Compound	Symmetry	Case	experimental value	Method	Remark	Result
C₂GeNb₄Sb	P6̄m2	-	-	r2SCAN	-	density of states within about 0.4 eV of the Fermi level 0.436 states/eV per atom
La2ScRh4Si3	C222	-	-	PBEsol	-	density of states within about 0.4 eV of the Fermi level 0.594 states/eV per atom
CoNi₂Si₄W₂	Imm2	-	-	r2SCAN	-	energy of formation -0.02 eV/atom
HfPt₂Se₃Te₃	Cm	2D sheet, 2 monolayers	-	HSE06+D3(BJ)	-	theoretical band gap 0.56 eV
InN₄Sc₂Y	Cmmm	Ge-for-In substitution (GeIn), site fraction 1/6	-	AM05	doubtful: it includes the strain energy of another functional's geometry	substitution energy 0.45 eV
(001)-oriented AgAu₆In₃ surface	P2₁/m	slab thickness = 10.1 Å	-	HSE06	-	theoretical band gap 0.00 eV
HfTe₃	P2₁/m	Ti-for-Hf substitution (TiHf), site fraction 1/8	-	r2SCAN+D3(BJ)	-	substitution energy 0.67 eV
CdCeCsSe₃	Cmcm	-	band gap 2.4 eV (orthorhombic)	B3LYP	doubtful	theoretical widest gap near the Fermi level 3.364 eV; theoretical gap between filled and empty levels 3.364 eV